{"compound": "Au1 Mg1 Mn3 Sn1", "space_group": "No. 160", "method": "PBEsol", "remark": "not the ground state; doubtful: the cell and its end members may not have kept one structure", "energy of mixing ΔE_mix (reference states: MgMn₄Sn and MgAu₄Sn, both in space group F4̄3m) [meV/atom]": 111.6}